| Crystal | Symmetry | Case | Functional | Frequency below which heat is carried in 100 nm grains (50%) [cm-1] | Frequency below which heat is carried in 100 nm grains (90%) [cm-1] |
|---|---|---|---|---|---|
| CoTeO4 | P21/c, No. 14 | at T = 300 K | r2SCAN+U | 112 | 229 |
| RuAlBa2O6 | Fm-3m, No. 225 | at T = 600 K | r²SCAN | 91 | 327 |